First-principles data

r2SCAN predicts that an ordered alloy with Re substituting for 1 of 16 Mo atoms in Mo [Im-3m] (Mo15Re cell in Pm-3m, no net charge) (remark: good to about 1 Å³) has a misfit volume per Re solute atom with respect to the pure host of -1.1 Å³. rev-vdW-DF2 predicts that solid Fe2(C4H8Se2)(CO)6 (C4H8Se2 has SMILES CC(C[Se-])C[Se-]) (molecular solid, orthorhombic Pnma, 4 formula units per unit cell) (remark: this method missed its lab check on differences between like compounds) has a Δ_subE_ZPE of -2.7 kJ/mol. r2SCAN ΔSCF on r2SCAN+rVV10 geometries predicts that a surface Ge atom (bonded to Si and 2 Ge, and to Ru of the adsorbate; 0.4 Å below the adsorbate-free surface's top heavy atom) beside intact adsorbed RuCp2 on bare Si0.5Ge0.5(100) slab with surface dimers buckled in a p(2 × 2) pattern (adsorbed at an areal density of 0.82/nm²) (remark: its lab check passed, but had no case like this; one random arrangement of the alloy; partly dissociated, with a bond stretched by over 18%; a 3p hole stands in for the 3d one) has a BE(Ge 3d5/2) relative to E_vac of the surface prior to adsorption (single-line experimental calibration) of 33.77 eV, a Ge 3d5/2 binding energy shift relative to the substrate peak of -0.15 eV, a Ge 3d5/2 initial-state shift vs. the substrate line of -0.06 eV and a ΔBE_final(Ge 3d5/2) vs. substrate peak of -0.09 eV. r2SCAN gives a Ga atom (bonded to 4 O; 3.36 Å from the defect) at interstitial H (charge -1; as a hydroxyl; nearest metals Zn at 2.3 Å, Zn at 2.3 Å, Zn at 2.6 Å, Zn at 2.7 Å and In at 2.8 Å) in a-In–Ga–Zn–O with cation ratio In:Ga:Zn = 1:3:6 (remark: such values missed their lab check; a learned potential made the glass; metals trap two of the electrons, and in HSE06 such forms are almost never as stable as charge +1) a gallium-71 quadrupolar coupling C_Q of -18.9 MHz and an EFG tensor asymmetry of 0.84. r2SCAN gives Au in solid solution in hexagonal NbSi2 [P6222] (chemical-potential range limited by precipitation of the pure elements or by vacancies forming spontaneously, without other compounds as competing phases) (remark: not checked against measurements) a Q_int (equilibrium, Nb-rich, from the most stable site) of 4.25 eV and a Q_int (equilibrium, Si-rich, from the most stable site) of 3.44 eV. r2SCAN+rVV10//rev-vdW-DF2 gives the decomposition of surface-bound CH3OH to surface-bound CH2OH and H on Ir(111) with 3.9 coadsorbed CO per nm² (simulation cell of 1.03 nm² in the surface plane) (remark: not checked against measurements) a ΔE_r (each adsorbed species calculated separately) of -0.15 eV. harmonic transition-state theory on RPBE//rev-vdW-DF2 predicts that the reaction Ru(dmbd)(CO)3* → Ru(CO)3* + dmbd* on Ru(10-15) precovered with 11.8 H per nm² (1.69 nm² cell, dmbd: 2,3-dimethylbutadiene) (remark: DFT didn't follow the whole path; may be too fast, as any rise to the separated fragments isn't counted) has a log10 of the unblocked reaction probability per gas-surface encounter at 300 °C (no blocking by the layer) of -20.5. DD-RSH-CAM gives vanadium (V, which isn't a vacancy) on Mo's site in 3R-MoS2 [R3m] (remark: this method missed its lab check) a highest stable charge state of 0.00 e and a lowest stable net charge of -1 e. HSE06 on r2SCAN+rVV10 geometries gives the NbOI2-type phase of monolayer NbOI2 (+4% uniaxial strain along the halogen-bridged direction with the perpendicular axis clamped, polar-start relaxation) (remark: not checked against measurements) a valence band maximum relative to the vacuum above (at X) of -5.880 eV and a conduction band edge at Γ with respect to the vacuum level above the slab of -4.213 eV. HSE06 ΔSCF on r2SCAN geometries gives Hg on C's site in C [Fd-3m] (charge -2, atom: C with 3 C at 1.48 Å and 1 Hg at 1.94 Å, 1.9 Å from the defect) (remark: such values missed their lab check; one k-point can split like atoms by about 0.3 eV) a C 1s binding energy shift with respect to the pristine bulk of -4.27 eV. HSE06 gives Hf migration by the interstitial mechanism in zinc-blende InP [F-43m] (path: the lowest for long-range travel, charge +2) (remark: the same calculation in r2SCAN missed its lab check) a lowest eigenvalue of the saddle-point elastic dipole tensor relative to the orientation-averaged ground state (positive for lattice expansion) of -6.0 eV, a middle principal value of the elastic dipole difference between the transition state and the orientational average of the ground state, positive for expansion of -0.4 eV and a largest principal value of the saddle-point elastic dipole tensor relative to the orientationally averaged ground-state dipole tensor (positive for lattice expansion) of 1.3 eV. r2SCAN predicts that ZrO2 in the tetragonal P42/nmc phase (in-plane lattice fixed to the polar phase's (011) plane at -1% biaxial strain, most stable orientation of this phase) (remark: the same calculation in r2SCAN+rVV10 missed its lab check) has a ΔE relative to the polar Pca2_1 film of 26.2 meV per formula unit. PBEsol on rescaled r2SCAN geometries gives a free-standing 0.69 nm thick (111) film of AuAl2 [Fm-3m] (6 atomic layers, both faces Al-terminated and cut 0.87 Å above the next Au layer) (remark: this method missed its lab check on elements' work functions) a work function of 4.40 eV. HSE06 ΔSCF on r2SCAN+rVV10 geometries gives a surface O atom (bonded to 2 H and Ga; 0.1 Å below the adsorbate-free surface's top heavy atom) beside intact adsorbed MoF6 on (010)-oriented β-Ga2O3 with a hydroxylated surface (terminal OH: 5.8 × 10¹⁴ cm⁻², bridging OH: 5.8 × 10¹⁴ cm⁻²) (adsorbed at an areal density of 0.73/nm²) (remark: its lab check passed, but had no case like this; at best metastable, as a reacted form is lower; a bond of the surface opens) a BE(O 1s) relative to E_vac of the surface prior to adsorption (single-line experimental calibration) of 539.76 eV and an O 1s binding energy shift relative to the substrate peak of 4.01 eV. HSE06-D3(BJ) on r2SCAN+rVV10 geometries predicts that a bilayer of boron phosphide on WSSe (Se-W-S from the bottom) sliding from AbA Ba to AbA Cb stacking (site order bottom to top, uppercase = anion, coherently strained layers) (remark: not checked against measurements) has a change in the electrostatic potential rise from the vacuum below to the vacuum above of 135.9 mV and a switchable 2D polarisation (half the magnitude of the change in vertical dipole per unit area) of 0.602 pC/m. BEEF-vdW on rev-vdW-DF2 geometries predicts that an ordered monolayer of the thiol C7H8S (R-SH → RS* + ½ H2, R = benzyl) on clean aluminum (111) surface (surface density 4.15 molecules per nm², 2 in each cell) (remark: this kind of calculation missed its lab check; such changes were mostly too negative; a thicker slab binds a little more weakly) has a work function shift ΔΦ on coating of -0.69 eV. HSE06 (partly with r2SCAN force constants) + T-matrix and Boltzmann transport gives a K-on-Si substitution in beta-N4Si3 (q = -3, K relaxed into a vacancy–K_i-like complex, phonon–electron scattering omitted, n_def = 1 × 10^20 cm^-3, directional avg.) (remark: the same calculation in r2SCAN missed its lab check on dopants that give free carriers; this method makes the pure crystal's conductivity far too high; rough, as a distortion around the defect is nearly unstable) a lattice thermal conductivity at 300 K with defect scattering from the mass difference only of 190 W/(m K). transition-state theory on PBEsol with r2SCAN+rVV10's prefactor gives an isolated Zr adatom at a close-packed step edge of W(110) (remark: the same calculation in r2SCAN+rVV10 missed its lab check on barriers) a single-path rate of terrace migration by hopping at 25 °C of 27000 s⁻¹, a single-path rate of terrace migration by hopping at 100 °C of 1e+06 s⁻¹, a single-path rate of terrace migration by hopping at 250 °C of 6.4e+07 s⁻¹ and a single-path rate of terrace migration by hopping at 400 °C of 6.4e+08 s⁻¹. PBE0-D3(BJ)//ωB97X-D3(BJ) predicts that the vapor-phase ligand metathesis of HfF4 with SiH2I2 giving HfF3I and SiH2FI (remark: not checked against measurements) has an activation enthalpy at 298 K relative to the separated reactants on the singlet surface of 34.3 kJ/mol. rev-vdW-DF2//r2SCAN+rVV10 gives the reaction Ga(C2H5)3* → Ga(C2H5)3(g) at the added Ga atom (originally bonded to 6 F) on (01-12) GaF3 with one additional GaF3 unit (lateral cell area of 2.01 nm²) (remark: not checked against measurements; a state may be metastable) a desorption energy of the volatile etch product of 2.15 eV. r2SCAN predicts that N_C at the C core of the 30° Shockley partial dislocation in cubic CSi [F-43m] (Burgers vector 1/6⟨112⟩, line along ⟨110⟩, glide plane (111), core structure: glide set, with its core atoms paired along the line, one defect per 12.3 Å of line) has a nearest-neighbor distance of N at the dislocation core, charge state 0 of 1.75 Å, a Löwdin atomic charge of N at the dislocation core (defect charge state 0) of -0.98 e, a m_Hirshfeld(N) at the dislocation core, q = 0 of 0.02 μB, a lowest-energy site to core center distance (q = 0) of 0.5 Å and a ΔV/V (Voronoi) of its most favorable site in the clean core (q = 0) of -4.2 %. PBEsol ΔSCF on HSE06 geometries predicts that a C atom (bonded to 1 C at 1.58 Å and 3 Si at 1.89 to 1.96 Å; 1.7 Å from the defect's centre; 3.7 Å into the 4H-SiC from the interface) at a Si vacancy (charge -1; spin moment 1 μB; 2.2 Å into the 4H-SiC from the interface) in a stack of SiO2/4H-SiC(11-20) (remark: atoms' shifts narrowly missed their lab check; one small model of the interface; the mean of any spin-split line; includes a wider rearrangement of the stack; atoms move off their sites) has a change in the same atom's C 1s binding energy on introducing the defect of 0.29 eV. HISS gives Ge on Al's site next to a vacancy of N in wurtzite AlN [P63mc] (net spin 0 μB at charge +2 and 1 μB at charge +1) (remark: such values missed their lab check) an E_em for electron capture at q = +2 (vertical, if radiative) of 1.91 eV, a vertical optical transition energy for electron ionization at q = +1 of 4.05 eV, an E_em^vert (h⁺ capture, initial q = +1) of 2.57 eV and an E_opt (vertical), hole photoionization to the valence band from charge +2 of 4.71 eV. B2GP-PLYP-D3(BJ)//ωB97X-D3(BJ) predicts that the gas-phase dissociative ionization e⁻ + Fe(CO)3(py) → Fe(CO)2(py)⁺ + CO + 2 e⁻ (py: pyridine) (remark: not checked against measurements; spin-contaminated) has a minimum energy thermochemically required for the reaction at 0 K of 7.17 eV. HSE06 on r2SCAN geometries gives Mn-doped SiGe (F-43m, 6.25% of Si sites substituted, 1.5×10²¹ cm⁻³) (ordered alloy, neutral dopants in a periodic supercell, undoped r2SCAN lattice parameters, without SOC) (remark: not checked against measurements; unreliable, as the coarse k-mesh may polarize the carriers falsely; its carriers are neither clearly free nor bound) a supercell magnetic moment per dopant atom of 3 μB, a local magnetization on Mn of 4.00 μB and a magnetic moment μ_NN on the neighbors of Mn of -0.57 μB. rev-vdW-DF2 gives a single H-for-Ir substitution 3.5 Å under the terminating Si plane of IrSi(011) (b < a < c, H sits off-centre in its vacancy, formation of the vacancy included) (remark: this method missed its lab check on pure metals) a defect formation energy of substitutional H at Ir site, referenced to gaseous ½ H2 and elemental solid Ir of 1.52 eV. r2SCAN with semicore states predicts that an O atom (bonded to 4 In at 2.12 to 2.39 Å) in amorphous In-Ga-O with In:Ga = 3:1 (no defects, quench #5) (remark: such values missed their lab check; a learned potential made the glass) has a ¹⁷O quadrupolar coupling constant C_Q of 1.17 MHz. PBEsol ΔSCF on r2SCAN+rVV10 geometries predicts that an Al atom (in AlHO; bonded to O, and to 3 O of the surface) of the adsorbed product of the step (O)2AlCl* + H2O → (O)2Al(OH)* + HCl (earlier: AlCl3 monomer binds at O-H and loses Cl as HCl, then the grafted group loses Cl as HCl to another O-H) on hydroxylated (0001) surface of α-Al2O3 with a bridging OH density of 15.3 nm⁻² (adsorbed at an areal density of 0.73/nm²) (remark: not checked against measurements; the product may have lower forms) has an aluminum 2p3/2 core-electron binding energy shift (ΔCEBE) from Al bonded to 3 Cl in gaseous AlCl3 of -5.07 eV. optB88-vdW on rev-vdW-DF2 geometries gives an ordered monolayer of the amine C12H27N (R-NH2 → RNH2*, R = dodecyl) on adsorbate-free RuO2(110) (surface density 2.55 molecules per nm², 1 in each cell) (remark: this kind of calculation missed its lab check; r2SCAN+rVV10's magnetism here may be an artefact; such changes were mostly too negative; noisy by about 0.05 eV; without spin, though the layer may be magnetic) a work function shift ΔΦ on coating of -1.80 eV. HSE06 on r2SCAN geometries gives substitutional Na on the Zn site at a mixed-type threading dislocation with b = a + c in hexagonal OZn [P63mc] (Burgers vector b = 1/3⟨11-23⟩, ξ ∥ [0001], glide plane (1-100), most stable core structure found, defect spacing of 10.4 Å along the dislocation line) (remark: the same calculation in r2SCAN missed its lab check in Si; may not be converged with the cell's size) a binding energy to the dislocation in charge state -1 (positive = attractive) of 0.75 eV. LAK on r2SCAN geometries predicts that a Zn atom (bonded to 5 O; 3.68 Å from the defect) at interstitial H (charge -1; as a hydroxyl; nearest metals Ga at 2.5 Å, In at 2.7 Å, In at 2.9 Å, In at 2.9 Å and In at 3.0 Å) in a-In–Ga–Zn–O with cation ratio In:Ga:Zn = 3:2:1 (remark: such values missed their lab check; a learned potential made the glass; it may ionize in a larger cell; metals trap two of the electrons, and in HSE06 such forms are almost never as stable as charge +1; includes a lasting rearrangement of the glass; the sign means little, as η is near 1) has an electric quadrupole interaction constant C_Q(⁶⁷Zn) of 10.5 MHz. ωB97X-D3(BJ) predicts that the RuF5···SiHCl3 precursor complex on the gas-phase silylation pathway to Ru(SiCl3)F4 + HF (S = 3/2) has a molar entropy at 298 K and 1 bar referenced to the isolated reactants of -161.0 J/(mol K), a Ru–Cl bond length (additional bond between the reactants) of 2.50 Å, an order of the additional ruthenium-chlorine bond between the two reacting species from Mayer analysis of 0.52, a net charge of the first reactant fragment from Hirshfeld population analysis of -0.23 e and an integrated spin density on the atoms of reactant 1 of 3.00.